| crystal | space group | case | theory | remark | result |
|---|---|---|---|---|---|
| CoLaBN | P4/nmm | (100) facet, 16.6 Å thick film | HSEsol+SOC | - | average DOS within approximately ±0.2 eV of the Fermi level 0.170 states/eV per atom |
| Ti2Mo3Si4 | P21/c | (010) surface, 13.2 Å film | r2SCAN+SOC | - | average DOS within approximately ±0.2 eV of the Fermi level 0.613 states/eV per atom |
| intermetallic PdAu4In | - | (100) film, slab thickness of about 9 Å, surface indexed in the ordered cell | MGGAC | doubtful | average DOS within approximately ±0.2 eV of the Fermi level 0.505 states/eV per atom |
| intermetallic La3ZnIn2 | P-3m1 | (11-20) facet, 8.1 Å thick film | N12 | - | average DOS within approximately ±0.2 eV of the Fermi level 1.274 states/eV per atom |
| intermetallic Pt7Sn3 | C2/m | (100) facet, 15.2 Å thick film | rMS-RPBEl | - | average DOS within approximately ±0.2 eV of the Fermi level 0.323 states/eV per atom |
| Co2GaAl | - | (110) film, about 8 Å thick | r²SCAN | - | average DOS within approximately ±0.2 eV of the Fermi level 0.634 states/eV per atom |
| intermetallic Pd8In | - | (110) film, ~12 Å thick ({100} of the parent cubic lattice) | PBEsol | - | average DOS within approximately ±0.2 eV of the Fermi level 1.273 states/eV per atom |
| intermetallic IrRh2 | I41/amd | (001) facet, 17.1 Å thick film | r²SCAN | - | average DOS within approximately ±0.2 eV of the Fermi level 1.281 states/eV per atom |
| intermetallic BaAg2Zn2 | I4/mmm | - | TM | - | average DOS within approximately ±0.2 eV of the Fermi level 0.476 states/eV per atom |
| Ba4TeI4 | C2/m | (001) facet, 10.3 Å thick film | r²SCAN | - | average DOS within approximately ±0.2 eV of the Fermi level 0.440 states/eV per atom |
| K2N2Cl | C2/m | - | LDA | - | average DOS within approximately ±0.2 eV of the Fermi level 0.532 states/eV per atom |
| calcium platinum phosphide (CaPtP) | P63/mmc | (11-20) facet, 8.0 Å thick film | r2SCAN+SOC | - | average DOS within approximately ±0.2 eV of the Fermi level 0.647 states/eV per atom |
| intermetallic Ta8Ni | I4/mmm | (110) facet, 13.5 Å thick film | optPBE-vdW | - | average DOS within approximately ±0.2 eV of the Fermi level 1.105 states/eV per atom |
| intermetallic InAuNiSn | C2/m | (010) facet, 8.3 Å thick film | r²SCAN | - | average DOS within approximately ±0.2 eV of the Fermi level 0.542 states/eV per atom |
| Zr2In | P63/mmc | (10-10) surface, 8.7 Å film | optB88-vdW | - | average DOS within approximately ±0.2 eV of the Fermi level 1.477 states/eV per atom |
| intermetallic Ta2Pd | Fmmm | - | HSE12 | - | average DOS within approximately ±0.2 eV of the Fermi level 0.614 states/eV per atom; average electron speed at the Fermi level 5.663 10⁵ m/s |